formula; space group; theory; electronic density of states near the Fermi level (within about 0.2 eV) [states/eV per atom]
MoHfB4; Immm, no. 71; r2SCAN+D3(BJ)-ATM+SOC; 0.248